Simulation summary

According to DFT-PBEsol, IrMoO5 (space group Pmma) has a cell volume per atom of 11.4 A^3/atom.
At the PET-OMat-S (machine-learned potential) level, InGa2As2Sb (space group Imm2) shows a lowest zone-center optical phonon frequency (negative if imaginary) of 49.59 1/cm.
At the DFT-PBE level, Li2AuP (space group P63/mmc) (+1.2% biaxial strain in the (0001) plane) shows an electronic DOS in a window of about ±0.2 eV centered on the Fermi energy of 0.075 states/eV per atom.
At the DFT (LDA) level, Li3SbS4 (space group I-43m) shows a mh* (harmonic average over directions) of 0.712 m_e.